Simulation summary

| formula | symmetry | system | theory | result |
|---|---|---|---|---|
| ZrMoGe | Pnma | - | anisotropic Eliashberg theory in r²SCAN | anisotropic Eliashberg Tc with the r2SCAN functional (incl. SOC correction, if any) 0.0 K |
| Rb2SnO2 | P212121 | - | HSEsol | total magnetic moment per atom 0.00 μ_B/atom |
| Y₂O₂Se (yttrium oxyselenide) | P-3m1, trigonal | temperature: 300 | HSE06 | lattice thermal conductivity along the most conductive direction at 300 K from the Boltzmann transport equation with HSE06 14.75 W/(m K); mean lattice contribution to the thermal conductivity at 300 K with all elements monoisotopic (Boltzmann equation, HSE06) 14.71 W/(m K); four-phonon scattering fraction for heat-carrying phonons at 300 K (BTE, HSE06) 5.1 %; phonon MFP at 50% of cumulative κL at 300 K from the HSE06 Boltzmann transport equation 36.8 nm; κ_lat (a axis, 300 K, HSE06 BTE) 14.75 W/(m K); BTE-calculated LTC along the b axis at 300 K using HSE06 14.75 W/(m K) |
| Sr3SbBO3 | P63/mmc | - | r2SCAN | κL along a at 300 K (BTE, r2SCAN) 2.98 W/(m K); phonon thermal conductivity along b at 300 K from r²SCAN Boltzmann transport calculations 2.98 W/(m K); κL,c(300 K) from DFT (r2SCAN) + phonon BTE 2.88 W/(m K); r2SCAN BTE mean free path Λ50 at 50% thermal conductivity accumulation at 300 K 24.5 nm; r2SCAN-BTE orientationally averaged lattice thermal conductivity at 300 K in the isotopically pure limit 3.03 W/(m K); r2SCAN BTE 4ph share of heat-carrying phonon scattering at T = 300 K 7.7 % |